Task: estimate the DFT-PBEsol result for a Br-on-S substitution (BrS) (next to 1 Hf) in Ba2HfOS3 (Immm) (1 in 15).
Answer: calculated largest eigenvalue gap in the neighborhood of the Fermi level 1.707 eV and calculated highest occupied to lowest unoccupied eigenvalue gap 0.000 eV

Task: estimate the DFT (LDA) result for RuAg2S2F4 (C2/m).
Answer: average volume per atom 13.7 Å3/atom

Task: estimate the MACE-MPA-0 (machine-learned potential) result for a neutral Si antisite on the Ge site (SiGe) in La5GeSi2 (Fmmm) (32-atom cell, from the pure elements).
Answer: formation enthalpy 0.31 eV

Q: What does MS-PBEl give for an Ag-on-Pt substitution (AgPt) (next to 4 Mg and 8 Pt) in MgPt6Bi (P4/mmm) (1 in 24) (remark: doubtful: it includes the strain energy of another functional's geometry)?
A: The substitution energy E_sub is 0.64 eV.

Task: estimate the DFT-r2SCAN result for a neutral vacancy on the Fe sublattice (VFe) in Sc4FeRh3 (I4/mmm) (32-atom cell, from the pure elements) (remark: doubtful: a missing or small moment may come from starting with too little spin, or none).
Answer: formation enthalpy -0.12 eV

Q: What does DFT-PBEsol give for Ca4Sb2N (I4/mmm)?
A: The calculated bandgap is 0.00 eV.

Q: What does DFT-r2SCAN give for a neutral Pd antisite on the Ru site (Pd_Ru) in V6RuPd (Pm-3) (32-atom cell, from the pure elements)?
A: The formation enthalpy is 0.58 eV.

Q: What does DFT-PBEsol give for Tm2Au2In(100) surface (P4/mbm) (3.9 Å film)?
A: The net magnetic moment μ is 0.49 μ_B/atom.